{"compound": "ZrO2(-111) (monoclinic, hydroxylated, bridging OH at 4.5 nm⁻²)", "system": "surface Zr atom (bonded to 6 O, and to Cl of the adsorbate; 1.6 Å below the adsorbate-free surface's top heavy atom) beside the adsorbed product of the step O-HfCl3* + H2O → O-HfCl2(OH)* + HCl (earlier: HfCl4 binds at O-H and loses Cl as HCl), adsorbed at a surface density of 0.75 × 10¹⁴ per cm²", "method": "r2SCAN ΔSCF on r2SCAN+rVV10 geometries", "remark": "its lab check passed, but had no case like this; its calibration, in a metal, may not carry over; the product may have lower forms; less sure for a transition metal in a compound", "BE(Zr 3d5/2) relative to E_vac of the surface prior to adsorption (single-line experimental calibration) [eV]": 185.94}
{"compound": "OH-terminated α-cristobalite SiO2(101) bearing 4.9 single Si–OH groups per square nanometer", "system": "Zr atom (in C11H24N3Zr; bonded to 3 N and 5 C, and to O of the surface) of reacted ZrCp(NMe2)3 (turned into C11H24N3Zr (with H from the slab, on O)), adsorbed at a surface density of 0.61 × 10¹⁴ per cm²", "method": "r2SCAN ΔSCF on r2SCAN+rVV10 geometries", "remark": "its lab check passed, but had no case like this; its calibration, in a metal, may not carry over; other products may be lower; less sure for a transition metal in a compound", "BE(Zr 3d5/2) relative to E_vac of the surface prior to adsorption (single-line experimental calibration) [eV]": 186.46}